First-principles data

Calculations on the gas-phase protolysis Ru(C2H5)Cp(CO)2 + N2H4 → Ru(NH2NH)Cp(CO)2 + C2H6 with transition-state theory with Eckart tunneling on PBE0-D3(BJ)//ωB97X-D3(BJ) (remark: the same calculation in ωB97M-V missed its lab check on rates) yield a log10 of the rate constant in cm³ molecule⁻¹ s⁻¹ (100 °C, high-pressure limit) of -43.2, a log10 of the rate constant in cm³ molecule⁻¹ s⁻¹ (200 °C, high-pressure limit) of -37.4, a log10 of the rate constant in cm³ molecule⁻¹ s⁻¹ (300 °C, high-pressure limit) of -33.5 and a log10 of the rate constant in cm³ molecule⁻¹ s⁻¹ (400 °C, high-pressure limit) of -30.7.
With rev-vdW-DF2 with HSE06 band edges, we obtain for fluorine at an interstitial site in zinc blende GeSi (F-43m, No. 216) (using elemental reference phases for the atomic chemical potentials) (remark: a lower state may be missing; not checked against measurements) a formation energy with Fermi level in mid gap of -2.14 eV and a most stable charge with Fermi level in mid gap of -1 e.
Calculations on Sr on Hf's site in HfZrO4 (Pc) (polar orthorhombic phase, Hf and Zr in alternate (001) planes, charge -2) with r²SCAN (remark: such values missed their lab check, which had only other elements; the frozen core may make Hf's shifts 10 to 20% too large) yield an initial-state Hf 4f binding-energy shift from the perfect crystal (mean over 2 atoms 3.6 Å from the defect's centre) of -0.37 eV and an initial-state Hf 4f binding-energy shift from the perfect crystal (one atom 3.8 Å from the defect's centre) of -0.43 eV.
Calculations on W on In's site in ZnInGaO4 (R3m) (ordered model, charge +3) with HSE06 (remark: its small supercell probably lowers the symmetry) yield a distance from W to O (the 6th nearest O) of 2.01 Å and a stretching force constant between W and O (the 6th nearest O) of 2.6 eV/Å².
With HISS, we obtain for extra O atom at an interstitial site near the amorphous SiO<sub>2</sub>/amorphous InGaZnO<sub>4</sub> interface (z = 1.6 Å into a-SiO<sub>2</sub> (z = 0 at interface 2), nearest bonded atoms 2 O at q = +2 and 2 Si at q = -2, ε<sub>F</sub> = ε<sub>VBM</sub> of a-InGaZnO<sub>4</sub>, μ set by molecular O<sub>2</sub>) (remark: one site in one model; its depth differs with its charge; not checked against measurements) a formation energy (charge +2) of 1.65 eV and a formation energy (charge +1) of 1.25 eV.
Calculations on the dissociation of an adsorbed C6 chain into CCCC* and C2* on the Ir(111) surface (chain-C6: a chain of bare carbon atoms) with harmonic transition-state theory on r²SCAN+rVV10//rev-vdW-DF2 (remark: the same calculation in rev-vdW-DF2 missed its lab check on barriers) yield a log10 of the forward rate constant in s⁻¹ (200 °C) of -7.8, a log10 of the forward rate constant in s⁻¹ (300 °C) of -4.2, a log10 of the forward rate constant in s⁻¹ (400 °C) of -1.7 and a log10 of the backward rate constant in s⁻¹ (300 °C, per site at unit coverages) of 0.6.
With HSE06 on r²SCAN geometries, we obtain for substitutional Sn on the Si site at a perfect screw dislocation in silicon (Fd-3m, No. 227) (Burgers vector 1/2⟨110⟩, line along ⟨110⟩, core structure: glide set, reconstructed with a double period, one defect per 15.4 Å of line) (remark: the same calculation in r2SCAN missed its lab check) a binding energy to the dislocation (positive if they attract, charge 0) of 0.30 eV.
With r²SCAN on r²SCAN+rVV10 geometries, we obtain for a surface Mo atom (bonded to O and 10 Mo, and to Cl of the adsorbate; 1.1 Å below the adsorbate-free surface's top heavy atom; one of 2 alike) beside reacted SiH2Cl2 (split into ClH2Si (on O) and Cl (on Mo)) on Mo(110) with half a monolayer of O adsorbed at three-fold hollows in a (2×1) pattern (θ = 0.89 nm⁻²) (remark: other products may be lower) a Bader charge of Mo (ground state) of 0.48 e, a Bader charge of Mo (with the core hole, counting its charge) of 0.04 e and a range of the initial-state Mo 3d5/2 shifts over the like atoms (highest less lowest) of 0.06 eV.
Calculations on an O atom (bonded to 3 In and 1 Zn; 3.42 Å from the defect) at an O vacancy holding one H (charge +1; as H on metal; the missing O was bonded to 2 In and 2 Zn; nearest metals Zn at 1.8 Å, In at 2.2 Å, In at 2.4 Å, Zn at 2.6 Å and Zn at 3.0 Å) in a-In-Zn-O (cation ratio In:Zn = 1:3) with LAK on r²SCAN geometries (remark: such values missed their lab check; a learned potential made the glass) yield a quadrupole coupling C_Q of ¹⁷O of 1.69 MHz.
With r²SCAN+rVV10, we obtain for the band of the rock of CH3 bonded to C (mixed with the C-C stretch of CH3 bonded to C; N-C stretch of CH2 bonded to C and N; the 2nd highest in wavenumber of 3 such; 3 modes per cell) at the reacting site after the step N-H* + Hf(NEtMe)4 → N-Hf(NEtMe)3* + HNEtMe on AlN(10-10) surface with each top-layer Al capped by one NH<sub>2</sub> and each top-layer N by one H (simulation cell of 0.9 nm²) (remark: noisy force constants; the product may have lower forms) a harmonic wavenumber of the band's lowest mode of 882 cm-1 and a harmonic wavenumber of the band's highest mode of 904 cm-1.
With scalar-relativistic PBE0, we obtain for an isolated neutral Fe–Co atom pair (lowest electronic state obtained, classical binary collision, repulsive part of the potential only, energy in the centre-of-mass frame) (remark: not checked against measurements) a momentum-transfer cross section (at 100 eV) of 2.96 Å², a momentum-transfer cross section (at 300 eV) of 1.87 Å², a momentum-transfer cross section (at 1000 eV) of 1.03 Å² and a momentum-transfer cross section (at 3000 eV) of 0.550 Å².
With r²SCAN on r²SCAN+rVV10 geometries, we obtain for the reaction Si-O + HF → Si-F + H-O of one molecule with one Si-O bond in a-SiO_x with x = 1.5 (simulation cell: Si<sub>44</sub>O<sub>66</sub>) (for a representative 1.63 Å Si–O bond, attacked Si coordinated by 3 O and 1 Si, leaving O by 2 Si, Si–O–Si angle 146°) (remark: the same calculation in r2SCAN+rVV10 missed its lab check on reaction energies; the glass is a bond-switching model) a reaction energy (from the free gas and the empty glass, negative if favourable) of 0.26 eV.
Calculations on the reaction Si-O + NH3 → Si-NH2 + H-O of one molecule with one Si-O bond in Si<sub>2</sub>N<sub>2</sub>O in non-crystalline form (at one 1.67 Å bond selected for a low product energy, attacked Si coordinated by 2 O and 2 N, leaving O by 2 Si, Si–O–Si angle 89°) with r²SCAN+rVV10 (remark: a learned potential made the glass) yield a zero-point correction to the energy of the molecule beside the bond before it reacts (relative to the free gas and the empty glass) of 0.18 eV.
Calculations on polar orthorhombic Hf<sub>0.5</sub>Zr<sub>0.5</sub>O<sub>2</sub> (space group 29) with cation-site Sc at 6.25% and compensating O vacancies on 1.56% of the O sublattice (+1% biaxial strain relative to the polar phase's (111) plane, lowest-energy orientation for this phase, one Hf<sub>15</sub>Zr<sub>15</sub>Sc<sub>2</sub>O<sub>63</sub> SQS cell) with LDA (remark: not checked against measurements) yield a shortest edge of the pseudocubic cell of 5.012 Å, a middle edge of the pseudocubic cell of 5.048 Å and a longest edge of the pseudocubic cell of 5.205 Å.
With r²SCAN ΔSCF on r²SCAN+rVV10 geometries, we obtain for a surface Zr atom (bonded to 6 O; 1.8 Å below the adsorbate-free surface's top heavy atom) beside reacted XeF2 (split into Xe (with no bond to the surface) and 2 × F (on Zr)) on surface-hydroxylated m-ZrO<sub>2</sub>(-111) (4.5 OH_br/nm²) (θ = 0.75 nm⁻²) (remark: its lab check passed, but had no case like this; its calibration, in a metal, may not carry over; other products may be lower; less sure for a transition metal in a compound) a core-level Zr 3d5/2 binding energy (from the vacuum level of the adsorbate-free surface, calibrated to one measured line) of 186.10 eV.
Calculations on the formation of the RuHF⁺/H⁻ ion pair in electron collisions with free RuH<sub>2</sub>F molecules with B2GP-PLYP-D3(BJ)//ωB97X-D3(BJ) (remark: not checked against measurements; a species has a lower, rearranged form) yield a thermochemical threshold energy at 0 K of 10.69 eV.